{"formula": "D022 TaAl3", "sg": "I4/mmm", "case": "(100) surface, 3.9 Å film", "xc": "RPBE", "electronic density of states near the Fermi level (within about 0.2 eV) [states/eV per atom]": 1.009}